* single-layer NbOBr2 with the NbOI2-type structure, at +1% biaxial strain, relaxed from a polar start: DFT (LDA) (remark: the same calculation in r2SCAN+rVV10 missed its lab check) polar displacement of the metals along the metal-oxygen chain axis 0.084 Å
* an NbOI2-type monolayer of NbOI2, at +2% strain along the metal-oxygen chain axis with the other axis held, relaxed from a polar start: DFT-r2SCAN (remark: the same calculation in r2SCAN+rVV10 missed its lab check) polar displacement of the metals along the metal-oxygen chain axis 0.202 Å
* single-layer NbOCl2 with the NbOI2-type structure, at +2% strain along the halogen-bridged axis with the other axis held, relaxed from a polar start: DFT-PBEsol (remark: the same calculation in r2SCAN+rVV10 missed its lab check) polar displacement of the metals along the metal-oxygen chain axis 0.114 Å